{"formula": "Ag1 Ge1 Sc1", "sg": "Pnma", "xc": "r2SCAN", "colour parameter L*": 79, "redness (a*)": 1, "CIELAB b*": 4, "C* value in CIELAB color space": 5}
{"formula": "Al4 Cd1 S7", "sg": "Pmn21", "xc": "r2SCAN+rVV10", "mean Cd Bader volume [Å³]": 24.1, "mean Al Bader volume [Å³]": 5.2, "mean S Bader volume [Å³]": 34.2}
{"formula": "As4 Cu1 Mg1 Si2", "sg": "I-4", "xc": "r2SCAN", "EFG Vzz (Mg) [×10²¹ V/m²]": 0.81, "ηQ(Mg)": 0.00, "Mg NQCC (absolute value) [MHz]": 3.88, "max. NQR freq. (Mg) [MHz]": 1.16, "EFG Vzz (Cu) [×10²¹ V/m²]": 0.02, "EFG Vzz (As) [×10²¹ V/m²]": -14.4}
{"formula": "Ca5 F1 O12 V3", "sg": "P-1", "xc": "r2SCAN shifted to the HSE06 gap", "refractive index extrapolated to infinite wavelength": 1.90, "optical permittivity ε_opt": 3.61, "index of refraction at 589 nm": 1.94, "birefringence in the long-wavelength limit": 0.024, "optical anisotropy Δn (589 nm)": 0.026, "Abbe number (νd)": 32}
{"formula": "Cu1 Ni14 Pd1", "sg": "Amm2", "xc": "r2SCAN", "resistivity–mean free path product along the worst axis [×10⁻¹⁶ Ω m²]": 8.72, "spin polarization of the current [%]": 63}
{"formula": "Al1 Fe1 Nb1", "sg": "Imma", "xc": "r2SCAN", "average volume per atom [Å³/atom]": 14.5}
{"formula": "Si3 Y3 Zn1", "sg": "Imm2", "xc": "r2SCAN", "remark": "metallic, and in good metals electrons carry most of the heat", "bulk/shear modulus ratio": 1.37, "longitudinal sound velocity vL [km/s]": 6.17, "sound velocity vT (shear mode) [km/s]": 3.75, "vm [km/s]": 4.14, "Debye temperature (ΘD) [K]": 447, "amorphous limit of the lattice thermal conductivity [W m⁻¹ K⁻¹]": 1.0}
{"formula": "Ge1 Rh2 Zn2", "sg": "P4/mbm", "xc": "r2SCAN", "EFG Vzz (Ge) [×10²¹ V/m²]": 21.4, "ηQ(Ge)": 0.00, "Ge NQCC (absolute value) [MHz]": 101, "max. NQR freq. (Ge) [MHz]": 16.9}
{"formula": "Cl9 Mg2 Rb3 Sr1", "sg": "P-3m1", "xc": "r2SCAN + SOC", "split-off energy Δso [eV]": 0.065, "energy separation of the spin-split valence bands [meV]": 0.00, "linear spin-splitting coefficient for holes [eV Å]": 0.00, "energy separation of the spin-split conduction bands [meV]": 0.00, "conduction-band spin-splitting coefficient α [eV Å]": 0.00}
{"formula": "Ag5 In1 Zn1", "sg": "P4/mmm", "xc": "r2SCAN", "average Bader charge of Ag [e]": -0.14, "average Bader charge of Zn [e]": 0.27, "average Bader charge of In [e]": 0.43}
{"formula": "Cs1 F6 Tl1 Zr1", "sg": "P312", "xc": "r2SCAN shifted to the HSE06 gap", "photon energy at which the direct absorption coefficient reaches 1 μm⁻¹ [eV]": 6.42, "calculated absorption onset energy minus bandgap [eV]": 0.15, "photon energy at which the direct absorption coefficient reaches 10 μm⁻¹ [eV]": 6.43, "direct optical absorption coefficient α at λ = 589 nm [per μm]": 0.00, "photovoltaic efficiency limit of a 0.5 μm film from direct optical transitions [%]": 0.0}
{"formula": "HoFe2Si2", "sg": "I4/mmm", "xc": "r2SCAN", "interband part of Im ε(ω) at a photon energy of 3 eV": 12, "interband part of Im ε(ω) at a photon energy of 5 eV": 8.0}